Q: What does DFT-HSE06 give for a neutral vacant Rh site (VRh) in ZrRhAl$_{5}$ (P4/mmm) (28-atom cell, from the pure elements) (remark: doubtful: it includes the strain energy of another functional's geometry)?
A: The formation energy is 4.01 eV.

Q: What does DFT-HSE06 give for a (11-20)-oriented surface of hcp Sn (P6$_{3}$/mmc) (8.4 Å film) (remark: doubtful)?
A: The density of states within about 0.2 eV of the Fermi level is 0.407 states/eV per atom.

Q: What does DFT-r2SCAN give for a neutral Ga vacancy (4-fold site) in Sr2Cu4Ga3Sn (P-4m2) (30-atom cell, from the pure elements)?
A: The formation energy is 1.07 eV.

Task: estimate the rev-vdW-DF2 result for Ga substituting for Sn (8-fold site) in Sr2AgSn5 (I4mm) (1 in 20).
Answer: density of states within about 0.4 eV of the Fermi level 0.409 states/eV per atom

Task: estimate the DFT (LDA) result for Sc$_{3}$Ir$_{2}$CoSn$_{3}$ (P-62m).
Answer: density of states within about 0.4 eV of the Fermi level 0.614 states/eV per atom, spin polarisation near the Fermi level -3.99 % and largest spin moment on one atom 0.175 μB

Q: What does OFR2 give for the (100) surface of Pd5Se (C2/m) (7.7 Å film)?
A: The density of states within about 0.2 eV of the Fermi level is 0.925 states/eV per atom.

Task: estimate the DFT-HSE06 result for a (10-11)-oriented surface of Pd$_{2}$NiSn$_{4}$ (R-3m) (7.2 Å film).
Answer: calculated band gap 0.00 eV

Task: estimate the DFT-HSE06 result for CsRbLiSb (P2$_{1}$/m).
Answer: onset of strong absorption (10 per μm) 2.192 eV, reflectance at 589 nm 28.01 %, refractive index at 589 nm 3.201, extinction coefficient at 589 nm 0.372, refractive index at 193 nm 0.980 and extinction coefficient at 193 nm 0.939